Simulation summary

crystal, symmetry, system, method, remark, result
BaSr₄Ca₈, C2/m, -, r2SCAN, -, minimum interatomic distance 3.996 angstrom
TiNb₄Mo₅, P4/mmm, "(110) surface, 4.5 Å film", PBEsol, doubtful, N(E) within ~0.2 eV of E_F 1.616 states/eV per atom
Ta4AlC3, P63/mmc, "Au substituting for Al, 16.7% Au", TM, -, N(E) within ~0.4 eV of E_F 0.258 states/eV per atom
Ta₃W₂Mo, Cmmm, "(010) surface, 20.3 Å film", AM05, -, WF 4.31 eV